We ran hybrid DFT (HSE06) on a Ga vacancy near the interface of Al2O3 on GaN(0001) (6.1 Å into the GaN from interface 1, the Ga face, (0001), of GaN against Al2O3, at a site bonded to 4 N) (remark: one site in one model; this method missed its lab check) and found that its defect transition level (0/-1) above E_V of GaN is 1.41 eV, its trap level (0/-1) below E_C of GaN is 1.80 eV, its (0/-1) charge transition level above the VBM of amorphous Al₂O₃ is 1.78 eV, its thermodynamic transition level (0/-1), energy below the conduction band minimum of amorphous Al₂O₃ is 3.66 eV, its defect transition level (-1/-2) above E_V of GaN is 1.82 eV and its trap level (-1/-2) below E_C of GaN is 1.39 eV.

When an N vacancy in the interfacial region of pseudomorphic Al₀.₂₅Ga₀.₇₅N on GaN(0001) (6.2 Å into the GaN from interface 2, the N face, (000-1), of GaN against Al0.25Ga0.75N, at a site bonded to 4 Ga) is calculated with TASK (remark: one site in one model; the same calculation in HSE06 missed its lab check), the defect transition level (+1/0) above E_V of GaN is 2.69 eV and the defect transition level (0/-1) above E_V of GaN is 2.72 eV.

When an N vacancy near the interface of Si₃N₄ on polar GaN surfaces (3.3 Å into the GaN from interface 2, the N face, (000-1), of GaN against Si3N4, at a site bonded to 4 Ga) is calculated with HISS (remark: one site in one model; the same calculation in HSE06 missed its lab check), the defect transition level (+3/+1) above E_V of GaN is 1.05 eV, the defect transition level (+1/0) above E_V of GaN is 3.40 eV and the defect transition level (0/-1) above E_V of GaN is 3.48 eV.

We ran HISS on a near-interface Ga dangling bond backed by three N, SiO₂ on GaN(11̄00) (0.6 Å into the GaN from interface 1) (remark: one site in one model; one charge is only metastable; the same calculation in HSE06 failed its lab check on Si and SiC) and found that its defect transition level (0/-1) above E_V of GaN is 4.31 eV.

We ran DFT (r2SCAN) on a Ga dangling bond (backed by three N) near the interface of Al2SiO5 on GaN(0001) (0.8 Å into the GaN from interface 1, the Ga face, (0001), of GaN against Al2SiO5) (remark: one site in one model; one charge is only metastable; the same calculation in HSE06 failed its lab check on Si and SiC) and found that its defect transition level (0/-1) above E_V of GaN is 2.90 eV.